We ran r²SCAN on CaSi2Sb (P21, #4) and found that its density is 3.51 g/cm³.
We ran r²SCAN on Pd3InSi4 (P21/m, #11) and found that its energy of formation is -0.28 eV/atom.
We ran r²SCAN on HfTa3Sn4 (Fmmm) and found that its energy of formation is -0.17 eV/atom.
We ran r2SCAN+rVV10 on Ti2VSiP5 (P212121, #19) and found that its net moment is 0.00 μB/atom.
We ran r2SCAN+rVV10, by a search for non-collinear orders on Cr6SbSe5 (P-62m, #189) and found that its net moment with spins free to turn is 23.00 μB per formula unit.
We ran r²SCAN on La2Fe3Sn5 (Pmma, #51) and found that its energy of formation is -0.40 eV/atom.
We ran r2SCAN+rVV10 on CoNb3S6 (P6322, #182) and found that its volume is 17.2 Å³/atom.
We ran r2SCAN+rVV10 on VMoS4F (P-1, #2) and found that its density is 3.85 g/cm³, its energy above competing phases is 140 meV/atom and its cohesive energy is 4.67 eV/atom.